Q: What does PET-OMat-S (machine-learned potential) give for In$_{3}$Ga$_{2}$AlP$_{6}$ in Pm?
A: The bulk modulus B is 67 GPa.

Task: estimate the DFT (PBEsol) result for HfTaFe$_{4}$ in P$\bar{3}$m1 (remark: doubtful).
Answer: spin polarization P close to the Fermi level -10.50 % and largest local spin magnetic moment μ$_{spin}$ 1.348 μB